{"compound": "monoclinic Hf0.5Zr0.5O2, space group P21/c, with Ce substituted on 6.25% of the cation sublattice", "system": "cell and ions relaxed to zero stress, single Hf15Zr15Ce2O64 SQS cell", "method": "r²SCAN+rVV10", "remark": "not checked against measurements", "K_VRH [GPa]": 169, "isotropic aggregate shear modulus, (GV + GR)/2 [GPa]": 92}
{"compound": "ZrO2 in the tetragonal P42/nmc phase with 6.25% lanthanum and 3.12% tungsten substitution on the cation sublattice", "system": "cell and ions relaxed to zero stress, single Zr29La2WO64 SQS cell", "method": "r²SCAN+rVV10", "remark": "not checked against measurements", "K_VRH [GPa]": 188, "isotropic aggregate shear modulus, (GV + GR)/2 [GPa]": 66}
{"compound": "P21/c monoclinic phase of HfO2 with Pr dopants at 12.5% of cation sites and charge-neutralizing O vacancies at 3.12% of sites", "system": "cell and ions relaxed to zero stress, single Hf28Pr4O62 SQS cell", "method": "r²SCAN+rVV10", "remark": "not checked against measurements", "K_VRH [GPa]": 182, "isotropic aggregate shear modulus, (GV + GR)/2 [GPa]": 88}
{"compound": "C-alloyed polar Pca2₁ Hf0.5Zr0.5O2 with C on 3.12% of cation sites", "system": "cell and ions relaxed to zero stress, single Zr16Hf15CO64 SQS cell", "method": "r²SCAN+rVV10", "remark": "not checked against measurements", "K_VRH [GPa]": 211, "isotropic aggregate shear modulus, (GV + GR)/2 [GPa]": 107}
{"compound": "HfO2:Al,F (P21/c monoclinic) with 3.12% cation-site Al and 1.56% anion-site F", "system": "cell and ions relaxed to zero stress, single Hf31AlO63F SQS cell", "method": "r²SCAN+rVV10", "remark": "not checked against measurements", "K_VRH [GPa]": 197, "isotropic aggregate shear modulus, (GV + GR)/2 [GPa]": 99}
{"compound": "P21/c monoclinic phase of HfO2 with Sr dopants at 9.38% of cation sites and charge-neutralizing O vacancies at 4.69% of sites", "system": "cell and ions relaxed to zero stress, single Hf29Sr3O61 SQS cell", "method": "r²SCAN+rVV10", "remark": "not checked against measurements", "K_VRH [GPa]": 200, "isotropic aggregate shear modulus, (GV + GR)/2 [GPa]": 85}
{"compound": "tetragonal (P42/nmc) Hf0.25Zr0.75O2:Gd with Gd at a cation-site fraction of 12.5% and compensating V_O at an O-site fraction of 3.12%", "system": "cell and ions relaxed to zero stress, single Zr21Hf7Gd4O62 SQS cell", "method": "r²SCAN+rVV10", "remark": "not checked against measurements; the tetragonal cell is distorted, and is tetragonal only on average", "K_VRH [GPa]": 191, "isotropic aggregate shear modulus, (GV + GR)/2 [GPa]": 54}
{"compound": "polar orthorhombic (Pca21) HfO2 with La on 3.12% of the cation sites and Ta on 3.12% of the cation sites", "system": "stress-free, one quasi-random Hf30LaTaO64 cell", "method": "r2SCAN meta-GGA", "remark": "not checked against measurements", "K_VRH [GPa]": 212, "isotropic aggregate shear modulus, (GV + GR)/2 [GPa]": 113}